DFT results

According to MACE-MPA-0 (machine-learned potential), orthorhombic gold copper oxide (AuCuO) (space group Cmcm, orthorhombic) (remark: doubtful: it relaxed to a cell whose proportions differ from the given one's by over 8%) has a formation energy of -0.21 eV/atom. According to LDA, ZrMo2O8 (space group C2/m) has a calculated minimum direct band gap of 3.031 eV. According to r²SCAN, orthorhombic cesium silver zirconium selenide (Cs$_2$Ag$_2$ZrSe$_4$) (space group C222, orthorhombic) (C222 atomic arrangement with 100% mixed pairs) has a calculated bandgap energy of 2.28 eV. According to MACE-MPA-0 (machine-learned potential), SbAlPAs (space group Cm) has a lowest zone-centre optic mode frequency (negative when imaginary) of 47.54 1/cm.